Computed values

Ta3In (Pm-3n) by DFT (r2SCAN) => average surface energy of the equilibrium crystal shape 2.04 J/m2, flatness of the Wulff polyhedron 1, elongation of the equilibrium crystal habit 1, equilibrium morphology sphericity 0.97, formation energy of a 5-nanometer particle 0.367 eV/atom
InZr3N2 (P-6m2) by DFT (r2SCAN) => average surface energy of the equilibrium crystal shape 1.57 J/m2, largest {hkl} Wulff area fraction 46.4 %, flatness of the Wulff polyhedron 1, elongation of the equilibrium crystal habit 1.25, equilibrium morphology sphericity 0.94, formation energy of a 5-nanometer particle -1.201 eV/atom
Zr4AlC2 (Cmcm) by DFT (r2SCAN) => average surface energy of the equilibrium crystal shape 1.93 J/m2, largest {hkl} Wulff area fraction 41.1 %, flatness of the Wulff polyhedron 1.02, elongation of the equilibrium crystal habit 1.02, equilibrium morphology sphericity 0.91, formation energy of a 5-nanometer particle -0.466 eV/atom
CdTi3N2 (P6_3/mmc), face: (0 0 1) by DFT (r2SCAN) => average surface energy of the equilibrium crystal shape 1.77 J/m2, largest {hkl} Wulff area fraction 43 %, flatness of the Wulff polyhedron 1, elongation of the equilibrium crystal habit 1.01, equilibrium morphology sphericity 0.90, formation energy of a 5-nanometer particle -1.198 eV/atom